Simulation summary

A Ga atom (bonded to 4 O; to 5 O without the defect; 3.95 Å from the defect) at an O vacancy holding one H (charge +1; as H on metal; the missing O was bonded to 1 In and 2 Ga; nearest metals Ga at 1.7 Å, Ga at 1.8 Å, In at 2.6 Å, Ga at 3.3 Å and In at 3.7 Å) in amorphous In-Ga-O with In:Ga = 1:5 was studied in r2SCAN (remark: such values missed their lab check; a learned potential made the glass), where its quadrupole coupling C_Q of ⁷¹Ga equals -18.4 MHz and its field-gradient asymmetry η equals 0.68.
Within r2SCAN, a silicon atom occupying an aluminum lattice site complexed with a hydrogen interstitial defect in corundum (aluminum(III) oxide) (net spin 1 μB at charge -1 and 0 μB at charge -2, in a metastable form at charge -1) (remark: it has rearranged away from the named sites; such values missed their lab check) is found to have an emission width at 0 K (hole capture at charge -2) of 0.86 eV.
Within r2SCAN, one impact of a neutral 25 eV He atom on initially bare Si(100), with buckled dimers (p(2×2)), after adding 13.5 F per nm² (incident along the normal, on a line that passes 0.72 Å from F 1.0 Å above the top and 1.81 Å from Si 0.2 Å below the top, slab at 0 K, at the moment of the greatest force on the projectile) (remark: not checked against measurements; one trajectory, not a mean) is found to have a potential energy (relative to the slab at rest and the projectile far away) of 15.29 eV.
the reaction Al(CH3CH(CH2)CH3)3Cl* + NiCl* → Al(CH3CH(CH2)CH3)2Cl* + Ni(CH3CH(CH2)CH3)Cl* on Al-terminated Ni2Al3(10-11) was studied in harmonic transition-state theory on r2SCAN+rVV10//rev-vdW-DF2 (remark: the same calculation in rev-vdW-DF2 missed its lab check on barriers; the saddle is only one stage's, and another may be higher; DFT didn't follow the whole path; the saddle is mainly another motion than the bond's breaking), where its log10 of the forward rate constant in s⁻¹ (200 °C, per site at unit coverages) equals 5.1, its log10 of the forward rate constant in s⁻¹ (300 °C, per site at unit coverages) equals 6.4, its log10 of the forward rate constant in s⁻¹ (400 °C, per site at unit coverages) equals 7.3 and its log10 of the backward rate constant in s⁻¹ (300 °C, per site at unit coverages) equals -0.1.
the third transition state in the aqueous cleavage of the Si-O bond of Si(OH)2F-OSi(OH)3 (a cluster model of SiO2) by acid hydrolysis with H3O⁺ (4 further explicit waters, etchant at 1 mol/L, associative path; at this point: H transfer) was studied in B3LYP-D4/C-PCM, where its Si-O distance (bond to the leaving group) equals 1.877 Å and its magnitude of the imaginary frequency equals 542 cm-1.
One H2O molecule in non-crystalline GeS2 was studied in r2SCAN on r2SCAN+rVV10 geometries (remark: not checked against measurements; a learned potential made the glass; in some cells a lower path may be missing, or what the saddle joins is unconfirmed, or the barrier is only a lower bound for its path, or one of the path's saddles is unconfirmed, so the barrier may be too low, or the top is approximate, as no saddle converged), where its barrier to permeation (highest point of the easiest path through the glass, relative to the free gas, median over 5 cells) equals 0.09 eV and its barrier to diffusion (highest point of the easiest path through the glass, relative to the lowest site, median over 5 cells) equals 0.52 eV.
Within r2SCAN+rVV10, the etch step (*N)2(*NH)Hf(NH2) + HCl(g) → (*N)2(*NH)HfCl + NH3(g) (HCl replacing NH2; Hf in place of the reacting Si atom; the site also has a dative bond to *NH) on β-Si3N4(0001) with 6.0 NH2 and 6.0 NH per nm² (1.50 nm² cell) (remark: the saddle covers only a later part of the step; the saddle may be that of another motion; so low a frequency is only rough) is found to have a lower bound on the transition state's imaginary frequency of 142 cm-1.
[WCl2(OH)4]²⁻ in aqueous solution (octahedral, triplet) was studied in ωB97M-V/SMD//B3LYP-D4 with 12 explicit outer waters, where its total intrinsic atomic orbital charge on the outer waters equals -0.55 e.
Within r2SCAN, an excess Co atom in non-crystalline TeO2 (charge 0, mean over cells' lowest sites) (remark: a learned potential made the glass) is found to have a Bader charge of Co of 1.25 e and a net spin moment of 3 μB.
A cadmium atom occupying a silicon lattice site in zinc-blende SiGe (an ordered alloy, charge 0, spin 1, about C3v symmetry, nucleus: Si with 4 Ge at 2.37 to 2.41 Å, 4.79 Å from the atom with the most spin, mean of 3 alike) was studied in HSE06 (remark: the ground state is unsure; probably depends on the cell's size), where its net spin on the atom (in its Voronoi cell) equals 0.014 electrons, its net s spin on the atom (in its PAW sphere) equals 0.001 electrons and its net p spin on the atom (in its PAW sphere) equals 0.007 electrons.
polar orthorhombic (Pca21) Hf0.5Zr0.5O2 with Zn on 6.25% of the cation sites and W on 6.25% of the cation sites (stress-free, one quasi-random Hf14Zr14Zn2W2O64 cell) was studied in HSE06 (remark: not checked against measurements), where its mean optical permittivity equals 4.63.
the reaction Ir(C2H4)2(Cp)* → Ir(cyclo[CCHCHCHCH])(C2H4)2* + H* on Ir(111) precovered with 1.2 (Cp) per nm² (1.61 nm² cell) was studied in RPBE//rev-vdW-DF2 (remark: the reactant is unbound in this method, so this means little), where its activation barrier from the adsorbed reactant equals 0.60 eV.
an excess Y atom in non-crystalline W50Si20N30 (relaxed from the largest voids, mean over sites) was studied in RPBE on r2SCAN geometries (remark: the same calculation in r2SCAN missed its lab check; a learned potential made the glass; other atoms move most in some hops; a lower path may be missing; an estimate, as the glass settled further at some sites; single hops understate the barrier to diffusion), where its solution energy at the easiest hop's saddle (against bulk Y) equals 1.20 eV.
V_O containing one H in amorphous In_4Sn_1Zn_1O_x (mean over sites) was studied in DD-PBE0 + transition-state theory with r2SCAN prefactors (remark: a learned potential made the glass; not checked against measurements; in r2SCAN it would probably ionise first at some sites), where its log10 of the lowest-barrier hop's rate per second (charge +1, H moves among the metals, at 100 °C) equals -6.9, its log10 of the lowest-barrier hop's rate per second (charge +1, H moves among the metals, at 250 °C) equals -1.2 and its log10 of the lowest-barrier hop's rate per second (charge +1, H moves among the metals, at 400 °C) equals 2.0.
HCOOH* dissociation to CHOH* and O* on the Mo(110) surface with 2.3 preadsorbed EtCp ligands per nm² (1.75 nm² cell) was studied in rev-vdW-DF2, where its O-C distance in the transition state (breaking bond) equals 1.91 Å, its magnitude of the transition state's imaginary frequency (rigid slab) equals 471 cm-1, its net Bader charge on the adsorbate in the transition state equals -1.31 e and its zero-point correction to the forward barrier equals -0.06 eV.
The removal of one surface atom as RuF5(g) on initially bare Ru(10-10), after adsorbing 6.5 F per nm² (0.92 nm² cell) was studied in rev-vdW-DF2//r2SCAN+rVV10 (remark: not checked against measurements; an upper bound; its electronic state is in doubt; r2SCAN+rVV10's magnetism here may be an artefact), where its removal energy (at the easiest site found, with any ligands taken from the surface) equals 7.92 eV.
tetragonal (P42/nmc) Hf0.5Zr0.5O2:Al,Cl with Al at a cation-site fraction of 6.25% and Cl at an anion-site fraction of 3.12% (stress-free, one quasi-random Hf15Zr15Al2O62Cl2 cell) was studied in HSE06 (remark: not checked against measurements; the tetragonal cell is distorted, and is tetragonal only on average; the cell is held, and may deform if free), where its mean optical permittivity equals 4.49.
An O atom (neighbours Ga at 1.98 Å (which has 4 O), In at 2.16 Å (6 O), In at 2.33 Å (5 O), In at 2.56 Å (6 O); 2.78 Å from the defect) at interstitial H (charge -1; as H on metal; nearest metals Ga at 1.7 Å, In at 2.2 Å, Ga at 2.8 Å, Zn at 2.9 Å and In at 3.0 Å) in a-InGaZnO (In:Ga:Zn = 2:3:1) was studied in LAK ΔSCF on r2SCAN geometries (remark: not checked against measurements; a learned potential made the glass; usually not the lowest form at this charge; includes a lasting rearrangement of the glass; without the cell's charged background, about 0.2 eV higher per unit of positive charge), where its core-level O 1s binding-energy shift (relative to its element's mean in the defect-free film) equals -0.34 eV.
the reaction Al(CH3)2Cl* → Al(CH3)2* + Cl* on Al/Rh-terminated RhAl(110) precovered with 15.8 Al per nm² (1.01 nm² cell) was studied in harmonic transition-state theory on rev-vdW-DF2 (remark: this method missed its lab check on clean surfaces' barriers; the surface itself rearranges; may be too fast, as any rise to the separated fragments isn't counted), where its log10 of the forward rate constant in s⁻¹ (200 °C) equals 10.5, its log10 of the forward rate constant in s⁻¹ (300 °C) equals 11.0, its log10 of the forward rate constant in s⁻¹ (400 °C) equals 11.3 and its log10 of the reaction probability per collision from the gas (300 °C) equals 0.0.
Within PBEsol ΔSCF on HSE06 geometries, a Zr atom (bonded to 1 H at 1.88 Å and 8 O at 2.11 to 2.62 Å; bonded to the added H; 4.0 Å into the orthorhombic Hf0.5Zr0.5O2 from the interface) at interstitial H (charge -1; 4.2 Å into the orthorhombic Hf0.5Zr0.5O2 from the interface) in a stack of (100)-oriented orthorhombic Hf0.5Zr0.5O2 on amorphous SiO2 (remark: atoms' shifts narrowly missed their lab check; one small model of the interface; the alloy is an ordered stand-in) is found to have a core-level Zr 3d binding-energy shift (relative to the same atom without the defect) of -0.53 eV, an initial-state part of the Zr 3d shift (relative to the same atom without the defect) of -0.32 eV and a final-state (screening) part of the Zr 3d shift (relative to the same atom without the defect) of -0.21 eV.
A chromium atom occupying an aluminum lattice site in zinc-blende aluminium arsenide (charge -1, 4 unpaired electrons, no free-carrier scattering, 1e20 defects/cm³) was studied in r2SCAN + T-matrix and Boltzmann transport (remark: this method missed its lab check on dopants that give free carriers; the defect's scattering is probably a little low; leaves out scattering by the defect's spin or reorientation), where its mean phonon-defect scattering rate from the force-constant change alone (0.5 THz) equals 0.40 ns⁻¹, its mean phonon-defect scattering rate from the force-constant change alone (1 THz) equals 14 ns⁻¹, its mean phonon-defect scattering rate from the force-constant change alone (1.5 THz) equals 200 ns⁻¹, its mean phonon-defect scattering rate from the force-constant change alone (2 THz) equals 180 ns⁻¹, its mean phonon-defect scattering rate from the force-constant change alone (3 THz) equals 80 ns⁻¹ and its mean phonon-defect scattering rate from the force-constant change alone (4 THz) equals 66 ns⁻¹.
one W atom on free-standing monolayer 1T-TiS2 with one S vacancy in the upper face (at the transition state for passing through) was studied in r2SCAN+rVV10 (remark: a lower path may be missing), where its height above the sheet's mid-plane equals -1.06 Å, its Bader charge of W equals 0.88 e, its Hirshfeld moment of W equals 0.62 μB, its net spin moment equals 3.99 μB and its shortest W-Ti distance equals 2.63 Å.
Within LAK on r2SCAN geometries, a Zn atom (bonded to 3 O; 3.41 Å from the defect) at an O vacancy (charge +2; the missing O was bonded to 1 In and 3 Zn; nearest metals Zn at 2.0 Å, Zn at 2.0 Å, In at 2.4 Å, Zn at 2.5 Å and Zn at 2.9 Å) in amorphous In-Ga-Zn oxide (In:Ga:Zn = 1:3:6) (remark: such values missed their lab check; a learned potential made the glass) is found to have a quadrupole coupling C_Q of ⁶⁷Zn of 57.2 MHz.
Within PBEsol, Bi–K co-substituted BaZrO3 perovskite, 1 Bi + 1 K on Ba sites in a 8-f.u. cell (lowest arrangement found, stress-free, space group Pm, pseudocubic axes a ≤ b ≤ c) (remark: the same calculation in PBEsol on the r2SCAN+rVV10 structure missed its lab check) is found to have an optical permittivity along a of 5.03, an optical permittivity along b of 4.94 and an optical permittivity along c of 4.95.
Si on Y's site next to a vacancy of O in cubic Y2O3 [Ia-3] (charge -3, on the Y site with 6 O at 2.25 to 2.33 Å, atom: O with 1 Si at 1.77 Å and 3 Y at 2.23 to 2.35 Å, 1.8 Å from the defect) was studied in r2SCAN, where its Bader charge of O (ground state) equals -1.58 e and its change in the Bader charge of O (from the perfect crystal) equals -0.11 e.
Within optB86b-vdW on r2SCAN geometries, a zinc atom occupying a carbon lattice site in ZrC (zirconium(IV) carbide) [Fm-3m] (rich limits set by the pure elements or spontaneous vacancies, ignoring other compounds) (remark: not checked against measurements) is found to have a solution energy (Zr-rich, Zn from bulk Zn) of 1.89 eV and a solution energy (C-rich, Zn from bulk Zn) of 3.08 eV.
the surface reaction CH3N(C)CHCO_ads → CH3N(C)CH_ads + CO_ads over Co(0001) was studied in rev-vdW-DF2, where its C-C distance in the transition state (breaking bond) equals 1.63 Å, its magnitude of the transition state's imaginary frequency (rigid slab) equals 229 cm-1, its net Bader charge on the adsorbate in the transition state equals -0.85 e and its zero-point correction to the forward barrier equals -0.07 eV.
Within r2SCAN+rVV10 on r2SCAN geometries, the recoil ejection of GeF from the surface of initially bare Ge(100), with buckled dimers (p(2×2)), then modified (added F: 4.7 per nm²) (kick along the outward normal to the group GeF as a whole, which has 3 Ge-Ge bonds to the surface and whose Ge lies 1.64 Å below the highest atom, 1.28 nm² cell at 0 K) (remark: the same calculation in r2SCAN missed its lab check on differences between elements' cohesive energies) is found to have a frozen-atom removal energy (to take neutral GeF far away with every atom frozen) of 4.92 eV.
gaseous Cu(nacnac)(N2) (name: (N,N'-dimethyl-2,4-pentanediiminato)(dinitrogen)copper) was studied in G0W0@ωB97X-D3(BJ)//ωB97X-D3(BJ) (remark: not checked against measurements), where its binding energy of occupied level 1 (counted from the highest, with levels of like energy grouped) equals 6.8 eV, its binding energy of occupied level 2 (counted from the highest, with levels of like energy grouped) equals 7.4 eV, its binding energy of occupied level 3 (counted from the highest, with levels of like energy grouped) equals 8.5 eV, its binding energy of occupied level 4 (counted from the highest, with levels of like energy grouped) equals 8.7 eV, its binding energy of occupied level 5 (counted from the highest, with levels of like energy grouped) equals 8.9 eV and its binding energy of occupied level 6 (counted from the highest, with levels of like energy grouped) equals 9.1 eV.
A Zn atom (bonded to 3 O; to 4 O without the defect; 1.61 Å from the defect) at an O vacancy (charge 0; the missing O was bonded to 4 Zn; nearest metals Zn at 1.6 Å, Zn at 1.7 Å, Zn at 1.7 Å, Zn at 2.0 Å and Zn at 3.1 Å) in amorphous Ga-Zn-O with Ga:Zn = 1:5 was studied in LAK on r2SCAN geometries (remark: such values missed their lab check; a learned potential made the glass), where its quadrupole coupling C_Q of ⁶⁷Zn equals 28.8 MHz.
Within HSE06 on r2SCAN geometries, a Zn atom (bonded to 4 O; 3.81 Å from the defect) at interstitial H (charge -1; as a hydroxyl; nearest metals Zn at 2.4 Å, Zn at 2.5 Å, Ga at 2.9 Å, Ga at 3.2 Å and In at 3.3 Å) in amorphous In-Ga-Zn oxide (In:Ga:Zn = 3:1:2) (remark: such values missed their lab check; a learned potential made the glass; it may ionize in a larger cell; metals trap two of the electrons, and in HSE06 such forms are almost never as stable as charge +1; includes a lasting rearrangement of the glass) is found to have a quadrupole coupling C_Q of ⁶⁷Zn of 14.1 MHz.
The band of the bend of OH bonded to Hf and Zr (the highest in wavenumber of 3 such; one mode per cell) at the reacting site after the step Zr-O-H* + HfCl4 → Zr-O-HfCl3* + HCl (earlier: ZrCl4 binds at O-H and loses Cl as HCl, then H2O replaces the grafted group's Cl with OH, releasing HCl (three times)) on α-cristobalite SiO2(101) slab bearing 4.9 single silanols (≡Si-OH) per square nanometer of surface (1.6 nm² cell) was studied in PBEsol (remark: such values missed their lab check in r2SCAN+rVV10; the product may have lower forms), where its harmonic wavenumber equals 747 cm-1.